amorphous LaAlO3, reaction La-O + CH3OH → La-OCH3 + H-O of one molecule with one La-O bond, at one 2.64 Å bond picked as typical, with the attacked La bonded to 7 O, and the leaving O to 2 Al and 1 La at angles of 92° and 113° to the bond by r²SCAN+rVV10 (remark: this method missed its lab check on reaction energies; a learned potential made the glass; other bonds change too; the search is unsure in glasses with a metal; the attacked bond doesn't fully break) -> Gibbs energy of reaction Δ$_{r}$G (25 °C, all partial pressures 1 bar) 2.76 eV, Gibbs energy of reaction Δ$_{r}$G (400 °C, all partial pressures 1 bar) 3.54 eV, Gibbs energy of reaction Δ$_{r}$G (900 °C, all partial pressures 1 bar) 4.54 eV
amorphous Zn$_{2}$SiO$_{4}$ network, reaction Zn-O + HCl → Zn-Cl + H-O of one molecule with one Zn-O bond, at one 1.95 Å bond picked as typical, with the attacked Zn bonded to 4 O, and the leaving O to 1 Si and 2 Zn at angles of 109° and 135° to the bond by r²SCAN+rVV10 (remark: this method missed its lab check on reaction energies; a learned potential made the glass; other bonds change too; the search is unsure in glasses with a metal; the molecule falls apart with no barrier) -> Gibbs energy of reaction Δ$_{r}$G (25 °C, all partial pressures 1 bar) 1.31 eV, Gibbs energy of reaction Δ$_{r}$G (400 °C, all partial pressures 1 bar) 1.93 eV, Gibbs energy of reaction Δ$_{r}$G (900 °C, all partial pressures 1 bar) 2.72 eV
amorphous InGaZnO$_{4}$ network, reaction Ga-O + NH3 → Ga-NH2 + H-O of one molecule with one Ga-O bond, at one 2 Å bond picked for a low transition state, with the attacked Ga bonded to 5 O, and the leaving O to 2 Ga and 2 In at angles of 93°, 100° and 121° to the bond by r²SCAN+rVV10 (remark: this method missed its lab check on reaction energies; a learned potential made the glass; other bonds change too; the search is unsure in glasses with a metal; the attacked bond doesn't fully break) -> Gibbs energy of reaction Δ$_{r}$G (25 °C, all partial pressures 1 bar) 0.69 eV, Gibbs energy of reaction Δ$_{r}$G (400 °C, all partial pressures 1 bar) 1.31 eV, Gibbs energy of reaction Δ$_{r}$G (900 °C, all partial pressures 1 bar) 2.09 eV
amorphous H$_{12}$Si$_{108}$ (a-Si:H, 10 at.% H), reaction Si-Si + CH3OH → Si-OCH3 + H-Si of one molecule with one Si-Si bond, at one 2.29 Å bond picked as typical, with the attacked Si bonded to 2 H and 2 Si, and the leaving Si to 4 Si at angles of 101°, 103° and 132° to the bond by r²SCAN+rVV10 (remark: this method missed its lab check on reaction energies; a learned potential made the glass; other bonds change too; some cells of the glass have a lower form; the attacked bond doesn't fully break) -> Gibbs energy of reaction Δ$_{r}$G (25 °C, all partial pressures 1 bar) 2.29 eV, Gibbs energy of reaction Δ$_{r}$G (400 °C, all partial pressures 1 bar) 3.01 eV, Gibbs energy of reaction Δ$_{r}$G (900 °C, all partial pressures 1 bar) 3.92 eV
amorphous GeS$_{2}$ network, reaction S-S + CH3OH → S-OCH3 + H-S of one molecule with one S-S bond, at one 2.06 Å bond picked for a low product, with the attacked S bonded to 1 S and 1 Ge, and the leaving S to 1 S and 1 Ge at an angle of 95° to the bond by r²SCAN+rVV10 (remark: this method missed its lab check on reaction energies; a learned potential made the glass) -> Gibbs energy of reaction Δ$_{r}$G (25 °C, all partial pressures 1 bar) 0.94 eV, Gibbs energy of reaction Δ$_{r}$G (400 °C, all partial pressures 1 bar) 1.55 eV, Gibbs energy of reaction Δ$_{r}$G (900 °C, all partial pressures 1 bar) 2.31 eV
amorphous Al$_{3}$O$_{3}$N network, reaction Al-O + HCl → Al-Cl + H-O of one molecule with one Al-O bond, at one 1.95 Å bond picked for a low transition state, with the attacked Al bonded to 4 O and 1 N, and the leaving O to 3 Al at angles of 109° and 138° to the bond by r²SCAN+rVV10 (remark: this method missed its lab check on reaction energies; a learned potential made the glass; other bonds change too; the search is unsure in glasses with a metal; the molecule falls apart with no barrier) -> Gibbs energy of reaction Δ$_{r}$G (25 °C, all partial pressures 1 bar) 1.29 eV, Gibbs energy of reaction Δ$_{r}$G (400 °C, all partial pressures 1 bar) 1.90 eV, Gibbs energy of reaction Δ$_{r}$G (900 °C, all partial pressures 1 bar) 2.70 eV
amorphous SiOCN network in which 11% of the atoms are hydrogen (simulation cell Si$_{40}$O$_{40}$N$_{18}$C$_{10}$H$_{14}$), reaction Si-O + HBr → Si-Br + H-O of one molecule with one Si-O bond, at one 1.64 Å bond picked as typical, with the attacked Si bonded to 2 O and 2 C, and the leaving O to 2 Si at an angle of 120° to the bond by r²SCAN+rVV10 (remark: this method missed its lab check on reaction energies; the glass is a bond-switching model) -> Gibbs energy of reaction Δ$_{r}$G (25 °C, all partial pressures 1 bar) 2.38 eV, Gibbs energy of reaction Δ$_{r}$G (400 °C, all partial pressures 1 bar) 2.96 eV, Gibbs energy of reaction Δ$_{r}$G (900 °C, all partial pressures 1 bar) 3.71 eV
amorphous Hf$_{2}$Si$_{2}$O$_{5}$N$_{2}$ network, reaction Si-N + HBr → Si-Br + H-N of one molecule with one Si-N bond, at one 1.78 Å bond picked for a low transition state, with the attacked Si bonded to 2 O and 2 N, and the leaving N to 1 Si and 3 Hf at angles of 98°, 112° and 136° to the bond by r²SCAN+rVV10 (remark: this method missed its lab check on reaction energies; a learned potential made the glass; other bonds change too; the search is unsure in glasses with a metal) -> Gibbs energy of reaction Δ$_{r}$G (25 °C, all partial pressures 1 bar) 0.77 eV, Gibbs energy of reaction Δ$_{r}$G (400 °C, all partial pressures 1 bar) 1.38 eV, Gibbs energy of reaction Δ$_{r}$G (900 °C, all partial pressures 1 bar) 2.16 eV